{"formula": "iridium(111) on a zirconia(111) (baddeleyite type) substrate", "xc": "r²SCAN+rVV10 with HSE06 band edges", "electron barrier height [eV]": 1.93}
{"formula": "nickel(111) on an alumina(0001) (corundum type) substrate", "xc": "r²SCAN+rVV10 with HSE06 band edges", "electron barrier height [eV]": 4.96, "experiment": "Ni on Al2O3: Schottky barrier for electrons = 3.5 eV (approximate, MOCVD film on GaN, reverse bias -1 V, thermal I-V activation energy)"}